Crystal  Symmetry  Theory  Remark  Energy liberated by reaction with solid H2O [eV per molecule]
LaCrO4  P21/c  r²SCAN+U  -  0.45
CaY2O4  Pnma  HSE06  the crystal is unstable  0.97